LAK on r²SCAN geometries predicts that an O atom (bonded to 2 In and 2 Ga; 2.81 Å from the defect) at an O vacancy with one H 2.1 Å away (charge -1; as H on metal; the missing O was bonded to 1 In and 2 Ga; the metals nearest to the vacant site are Ga at 1.6 Å, Ga at 1.6 Å, In at 2.3 Å, Ga at 3.5 Å and Ga at 3.8 Å) in amorphous In-Ga-Zn oxide (In:Ga:Zn = 2:3:1) (remark: such values missed their lab check; a learned potential made the glass; metals trap two of the electrons, and in HSE06 such forms are almost never as stable as charge +1) has a C_Q(¹⁷O) of -3.58 MHz.